Computed values

formula  symmetry  system  functional  result  measured
Ru2FeSn  Fm-3m  neutral Ru vacancy, 32-atom supercell  DFT-PBEsol  mean radial displacement of the defect's first coordination shell (positive outward) -0.087 Å; maximum host-atom displacement 0.159 Å  -
CdTeMoO6  P-421m  sheet, 1 layer  HSE06@PBE  calculated smallest direct gap 4.873 eV  bulk CdTeMoO6 (tetragonal, P-421m): band gap = 3.59 eV
ordered Sn0.5Ge0.25Si0.25O2  P2/m  neutral Sn vacancy, 48-atom cell, chemical potentials of the pure elements  DFT-PBEsol  formation enthalpy 10.90 eV  -
TiTaO4  Cmmm  -  DFT-PBEsol  cell volume per atom 11.1 A^3/atom  -